SnAuAs [R3m, No. 160]
functional: r2SCAN
density: 7.355 g/cm³
mean distance to the nearest neighbour: 2.485 Å
lattice constant a: 4.040 Å
lattice constant c: 18.72 Å
mean distance from the Sn site to its 4 nearest neighbours: 2.619 Å

WSn [I4/mmm]
functional: PBEsol
density: 12.40 g/cm³
mean distance to the nearest neighbour: 2.779 Å
lattice constant a: 3.198 Å
lattice constant c: 15.84 Å
mean distance from the W site to its 13 nearest neighbours: 2.941 Å

GaPS2TeSe [P1, No. 1]
functional: r2SCAN
density: 3.810 g/cm³
mean distance to the nearest neighbour: 2.196 Å
lattice constant a: 5.809 Å
lattice constant b: 6.010 Å
lattice constant c: 6.012 Å
mean distance from the Ga site to its 4 nearest neighbours: 2.420 Å

ZnCu2GeTe2S2 [Fmm2, No. 42]
functional: r2SCAN
density: 5.358 g/cm³
mean distance to the nearest neighbour: 2.384 Å
lattice constant a: 7.925 Å
lattice constant b: 8.092 Å
lattice constant c: 11.30 Å
mean distance from Te to its 4 nearest neighbours: 2.580 Å

K2Te5 [C2/m, No. 12]
functional: r2SCAN
density: 4.471 g/cm³
mean distance to the nearest neighbour: 3.064 Å
lattice constant a: 11.23 Å
lattice constant b: 9.067 Å
lattice constant c: 5.816 Å
β of the conventional cell: 116.1 °

LaSrSi2 [Pmc21, No. 26]
functional: r2SCAN
density: 4.427 g/cm³
mean distance to the nearest neighbour: 2.847 Å
lattice constant a: 4.016 Å
lattice constant b: 6.105 Å
lattice constant c: 8.650 Å
mean distance from the Sr site to its 7 nearest neighbours: 3.269 Å

Mo3Nb2Hf [Amm2, No. 38]
functional: r2SCAN
density: 10.49 g/cm³
mean distance to the nearest neighbour: 2.707 Å
lattice constant a: 3.219 Å
lattice constant b: 4.722 Å
lattice constant c: 13.59 Å
mean distance from the Hf site to its 14 nearest neighbours: 3.037 Å

Mg4SrBaAs4 [C2/m, No. 12]
functional: r2SCAN
density: 3.967 g/cm³
mean distance to the nearest neighbour: 2.799 Å
lattice constant a: 17.03 Å
lattice constant b: 4.450 Å
lattice constant c: 7.701 Å
β of the conventional cell: 116.9 °

Li4TiSnO6 [C2/m]
functional: r2SCAN
density: 4.107 g/cm³
mean distance to the nearest neighbour: 1.959 Å
lattice constant a: 8.096 Å
lattice constant b: 6.124 Å
lattice constant c: 5.150 Å
β of the conventional cell: 113.2 °

AgEu4As [Cmmm, No. 65]
functional: rVV10
density: 7.020 g/cm³
mean distance to the nearest neighbour: 3.215 Å
lattice constant a: 5.307 Å
lattice constant b: 13.26 Å
lattice constant c: 5.317 Å
mean distance from the Eu site to its 3 nearest neighbours: 3.217 Å

tetragonal barium molybdate
functional: r2SCAN
density: 4.908 g/cm³
mean distance to the nearest neighbour: 1.935 Å
lattice constant a: 5.616 Å
lattice constant c: 12.76 Å
mean distance from the Ba site to its 8 nearest neighbours: 2.769 Å
experiment: density = 5.01 g/cm³ (tetragonal, 298 K), a = 5.572, c = 12.8 Å (tetragonal, ball-milled 5 h at 500 rpm, 24 nm crystallites, powder XRD)

YAu4Ag2 [I4/mmm]
functional: r2SCAN
density: 13.40 g/cm³
mean distance to the nearest neighbour: 2.804 Å
lattice constant a: 7.115 Å
lattice constant c: 5.350 Å
mean distance from the Y site to its 12 nearest neighbours: 3.236 Å

CdMnSe2 [R-3m, No. 166]
functional: PBEsol
density: 6.543 g/cm³
mean distance to the nearest neighbour: 2.640 Å
lattice constant a: 3.307 Å
lattice constant c: 26.14 Å
mean distance from the Cd site to its 12 nearest neighbours: 3.379 Å

Ba2BN2I [R-3m, No. 166]
functional: r2SCAN
density: 4.472 g/cm³
mean distance to the nearest neighbour: 2.180 Å
lattice constant a: 4.435 Å
lattice constant c: 28.81 Å
mean distance from the I site to its 6 nearest neighbours: 3.665 Å

Sn2Cu [I4/mcm]
functional: r2SCAN
density: 7.997 g/cm³
mean distance to the nearest neighbour: 2.836 Å
lattice constant a: 6.706 Å
lattice constant c: 5.558 Å
mean distance from Sn to its 15 nearest neighbours: 3.292 Å

TiCs2I2Br4 [I4/mmm, No. 139]
functional: r2SCAN
density: 4.266 g/cm³
mean distance to the nearest neighbour: 2.890 Å
lattice constant a: 7.940 Å
lattice constant c: 10.96 Å
mean distance from I to its nearest neighbour: 2.789 Å